Technetium replacing aluminum (Tc$_{\mathrm{Al}}$) in wurtzite AlN in P6$_3$mc, No. 186 (net spin 5 μB at charge -1 and 4 μB at charge -2) was studied in HISS (remark: such values missed their lab check), where its vertical emission energy if radiative (electron capture at charge -1) equals 0.14 eV, its vertical photoionization energy (electron release from charge -2) equals 1.69 eV, its vertical emission energy if radiative (hole capture at charge -2) equals 4.93 eV and its vertical photoionization energy (hole release from charge -1) equals 6.48 eV.
Zirconium replacing yttrium (Zr$_{\mathrm{Y}}$) in C-type Y$_2$O$_3$ (on the Y site with 6 O neighbours at a mean 2.28 Å, net spin 0 μB at charge +1 and 1 μB at charge 0, in a metastable form at charge +1) was studied in hybrid DFT (HSE06) (remark: the host also self-traps holes; such energies were too low in their lab check), where its vertical emission energy if radiative (hole capture at charge 0) equals 3.82 eV.
Within DD-r2SCAN, the aluminum–vacancy complex (Al$_{\mathrm{Zn}}$–V$_{\mathrm{In}}$) in ZnGaInO$_4$ in P2/m, No. 10 (with its cations ordered, on the In site with 6 O neighbours at a mean 2.19 Å, net spin 2 μB at charge 0 and 1 μB at charge -1) (remark: one charge is never the lowest (negative U); the same atoms are lower as another defect; the spin is unsure; such values missed their lab check) is found to have a vertical emission energy if radiative (electron capture at charge 0) of 1.18 eV, a vertical photoionization energy (electron release from charge -1) of 3.95 eV, a vertical emission energy if radiative (hole capture at charge -1) of 0.13 eV and a vertical photoionization energy (hole release from charge 0) of 2.91 eV.
Within DFT (r2SCAN), the nitrogen–nitrogen complex (N$_{\mathrm{O}}$–N$_{\mathrm{O}}$) in baddeleyite-type HfO$_2$ (on the O site with 3 Hf neighbours at a mean 2.08 Å and the O site with 3 Hf neighbours at a mean 2.08 Å, net spin 1 μB at charge +1 and 0 μB at charge 0) (remark: it has rearranged away from the named sites; one charge is never the lowest (negative U); the host also self-traps holes; such energies were too low in their lab check) is found to have a vertical emission energy if radiative (hole capture at charge 0) of 0.73 eV and a vertical photoionization energy (hole release from charge +1) of 3.31 eV.
Within DD-r2SCAN, the nitrogen-vacancy (NV) center (N$_{\mathrm{C}}$–V$_{\mathrm{C}}$) in C in Fd$\bar{3}$m, No. 227 (net spin 2 μB at charge -1 and 1 μB at charge -2) (remark: such values missed their lab check) is found to have a vertical emission energy if radiative (electron capture at charge -1) of 0.40 eV, a vertical photoionization energy (electron release from charge -2) of 0.62 eV, a vertical emission energy if radiative (hole capture at charge -2) of 4.97 eV and a vertical photoionization energy (hole release from charge -1) of 5.19 eV.
Copper replacing lanthanum (Cu$_{\mathrm{La}}$) in A-La$_2$O$_3$ (net spin 0 μB at charge 0 and 1 μB at charge -1) was studied in hybrid DFT (HSE06) (remark: it has rearranged away from the named sites; such energies were too low in their lab check), where its vertical emission energy if radiative (electron capture at charge 0) equals 2.45 eV and its vertical photoionization energy (electron release from charge -1) equals 4.94 eV.
Within hybrid DFT (HSE06), the yttrium–vacancy complex (Y$_{\mathrm{Zr}}$–V$_{\mathrm{O}}$) in ordered Hf$_{0.5}$Zr$_{0.5}$O$_2$ in Pc, No. 7 (on the O site with 1 Hf + 2 Zr neighbours at a mean 2.11 Å, net spin 0 μB at charge +1 and 1 μB at charge 0) (remark: such energies were too low in their lab check) is found to have a vertical emission energy if radiative (electron capture at charge +1) of 0.55 eV and a vertical photoionization energy (electron release from charge 0) of 2.89 eV.
Within DD-r2SCAN, the nitrogen–vacancy complex (N$_{\mathrm{O}}$–V$_{\mathrm{Ga}}$) in beta-Ga$_2$O$_3$ (on the Ga site with 4 O neighbours at a mean 1.84 Å and the O site with 3 Ga neighbours at a mean 1.87 Å, net spin 2 μB at charge 0 and 1 μB at charge -1) (remark: one charge is never the lowest (negative U); such values missed their lab check) is found to have a vertical emission energy if radiative (electron capture at charge 0) of 0.07 eV and a vertical photoionization energy (electron release from charge -1) of 3.53 eV.